First-principles data

With r²SCAN, we obtain for Ba4ZnO5 (Imm2) a crystal density of 6.03 g/cm3 and a cohesive energy Ec of 4.88 eV/atom.
With r²SCAN+rVV10, we obtain for Sr8Zn4Ta3SbO20F4 (P1) a crystal density of 6.51 g/cm3, an energy relative to the most stable decomposition products of 58 meV/atom and a cohesive energy Ec of 5.71 eV/atom.
With r²SCAN+rVV10, we obtain for NaBa2La4Zn14Al6 (I4/mmm) a crystal density of 5.38 g/cm3, an energy relative to the most stable decomposition products of 7 meV/atom, a cohesive energy Ec of 2.93 eV/atom and a density of states at the Fermi level of 0.36 per eV per atom.
With r²SCAN, we obtain for Li2TiN2 (P42/nmc) a crystal density of 2.96 g/cm3, an energy relative to the most stable decomposition products of 91 meV/atom and a cohesive energy Ec of 4.64 eV/atom.
Calculations on zinc aluminate spinel with r²SCAN yield a crystal density of 4.62 g/cm3, an energy relative to the most stable decomposition products of -66 meV/atom and a cohesive energy Ec of 5.75 eV/atom. Experimentally, it has a density of 4.58 g/cm³ (spinel, specific gravity).
With GGA-PBEsol, we obtain for CsSc18C9 (P-31m) a crystal density of 2.87 g/cm3, an energy relative to the most stable decomposition products of 80 meV/atom and a density of states at the Fermi level of 0.93 per eV per atom.
Calculations on MnIn14TcO24 (P-1) with r²SCAN yield a crystal density of 6.88 g/cm3, an energy relative to the most stable decomposition products of 18 meV/atom and a cohesive energy Ec of 4.61 eV/atom.
With r²SCAN, we obtain for Na7Li (P4/mmm) a crystal density of 0.98 g/cm3, an energy relative to the most stable decomposition products of 11 meV/atom, a cohesive energy Ec of 1.13 eV/atom and a density of states at the Fermi level of 0.46 per eV per atom.
Calculations on La4HfN5 (R-3m) with r²SCAN yield a crystal density of 7.95 g/cm3, an energy relative to the most stable decomposition products of 75 meV/atom, a cohesive energy Ec of 6.16 eV/atom and a density of states at the Fermi level of 0.19 per eV per atom.
With r²SCAN+rVV10, we obtain for RaO2 (I4/mmm) a crystal density of 8.04 g/cm3, an energy relative to the most stable decomposition products of -224 meV/atom and a cohesive energy Ec of 4.50 eV/atom.
Calculations on RbCaH3 (Pm-3m) with r²SCAN yield a crystal density of 2.32 g/cm3 and a cohesive energy Ec of 2.46 eV/atom.
With r²SCAN, we obtain for ScNbSi (P4/nmm) a crystal density of 4.93 g/cm3, an energy relative to the most stable decomposition products of 0 meV/atom, a cohesive energy Ec of 5.74 eV/atom and a density of states at the Fermi level of 0.47 per eV per atom.
Calculations on PaGe (Fm-3m) with r²SCAN yield a crystal density of 10.14 g/cm3, an energy relative to the most stable decomposition products of 22 meV/atom, a cohesive energy Ec of 5.65 eV/atom and a density of states at the Fermi level of 1.41 per eV per atom.
With r²SCAN, we obtain for Mn6Fe2NbN9 (C2/m) a crystal density of 6.49 g/cm3, an energy relative to the most stable decomposition products of 75 meV/atom, a cohesive energy Ec of 4.85 eV/atom and a density of states at the Fermi level of 0.36 per eV per atom.
With HSEsol, we obtain for Ag8Zn15Al8Sn2Te31 (P1) a crystal density of 5.53 g/cm3 and an energy relative to the most stable decomposition products of 56 meV/atom.
Calculations on Ca2Lu6Hf2Te15 (P-1) with r²SCAN yield a crystal density of 6.75 g/cm3, an energy relative to the most stable decomposition products of 55 meV/atom and a cohesive energy Ec of 4.50 eV/atom.
With r²SCAN, we obtain for Ti3Ru4Ge (Im-3m) a crystal density of 9.15 g/cm3, an energy relative to the most stable decomposition products of 12 meV/atom, a cohesive energy Ec of 6.17 eV/atom and a density of states at the Fermi level of 0.10 per eV per atom.
With r²SCAN, we obtain for rocksalt rubidium fluoride (Fm-3m) a crystal density of 3.88 g/cm3, an energy relative to the most stable decomposition products of -527 meV/atom and a cohesive energy Ec of 3.68 eV/atom. As measured, it has a density of 3.8665 g/cm³ (NaCl structure) and a cohesive energy of 169.8 kcal/mol.
With r²SCAN, we obtain for NiScTe2 (Pmna) a crystal density of 5.78 g/cm3, an energy relative to the most stable decomposition products of 97 meV/atom, a cohesive energy Ec of 4.16 eV/atom and a density of states at the Fermi level of 0.34 per eV per atom.
With r²SCAN+rVV10, we obtain for Y2Ge3Cl (Cmcm) a crystal density of 5.65 g/cm3, an energy relative to the most stable decomposition products of 47 meV/atom, a cohesive energy Ec of 4.85 eV/atom and a density of states at the Fermi level of 0.22 per eV per atom.
With r²SCAN, we obtain for Ba4Zn4Ge19 (R3c) a crystal density of 5.82 g/cm3, an energy relative to the most stable decomposition products of -25 meV/atom and a cohesive energy Ec of 3.60 eV/atom.
With r²SCAN+rVV10, we obtain for Ca2InThTe4 (I4/mmm) a crystal density of 5.97 g/cm3, an energy relative to the most stable decomposition products of 165 meV/atom, a cohesive energy Ec of 4.26 eV/atom and a density of states at the Fermi level of 0.41 per eV per atom.
Calculations on HfZrGe2SbTe (P4/nmm) with r²SCAN+rVV10 yield a crystal density of 8.51 g/cm3, an energy relative to the most stable decomposition products of -5 meV/atom, a cohesive energy Ec of 5.09 eV/atom and a density of states at the Fermi level of 0.22 per eV per atom.
With PBE0, we obtain for Sr16Hf7VO32 (P2/m) a crystal density of 6.36 g/cm3 and an energy relative to the most stable decomposition products of 14 meV/atom.
With r²SCAN, we obtain for polarite (PdBi) a crystal density of 12.21 g/cm3, an energy relative to the most stable decomposition products of 42 meV/atom, a cohesive energy Ec of 3.45 eV/atom and a density of states at the Fermi level of 0.41 per eV per atom. When PdBi (sobolevskite, P63/mmc) is measured, the density is 11.88 g/cm³ (X-ray density).
Calculations on TiGe (Pnma) with r²SCAN yield a crystal density of 6.26 g/cm3, an energy relative to the most stable decomposition products of 39 meV/atom, a cohesive energy Ec of 4.90 eV/atom and a density of states at the Fermi level of 0.32 per eV per atom. When TiGe (orthorhombic, Pmm2) is measured, the density is 5.86 g/cm³.
With r²SCAN, we obtain for BeWN2 (R3m) a crystal density of 10.34 g/cm3, an energy relative to the most stable decomposition products of -89 meV/atom and a cohesive energy Ec of 6.25 eV/atom.
With r²SCAN, we obtain for Ba3(O2)4 (Fmmm) a crystal density of 4.87 g/cm3, an energy relative to the most stable decomposition products of 91 meV/atom, a cohesive energy Ec of 4.24 eV/atom and a density of states at the Fermi level of 0.57 per eV per atom.
Calculations on CsHf2Zr2N5 (P-3m1) with r²SCAN+rVV10 yield a crystal density of 8.84 g/cm3, an energy relative to the most stable decomposition products of 62 meV/atom, a cohesive energy Ec of 6.71 eV/atom and a density of states at the Fermi level of 0.18 per eV per atom.
With r²SCAN+U+rVV10, we obtain for CoSc2HfO6 (Ibca) a crystal density of 5.99 g/cm3 and an energy relative to the most stable decomposition products of 22 meV/atom.
Calculations on Sc4C2SbHF (P63mc) with r²SCAN yield a crystal density of 4.44 g/cm3, an energy relative to the most stable decomposition products of 24 meV/atom, a cohesive energy Ec of 5.45 eV/atom and a density of states at the Fermi level of 0.21 per eV per atom.
With GGA-PBEsol, we obtain for Rh4Pd2Pt (R-3m) a crystal density of 13.87 g/cm3, an energy relative to the most stable decomposition products of 32 meV/atom and a density of states at the Fermi level of 1.60 per eV per atom.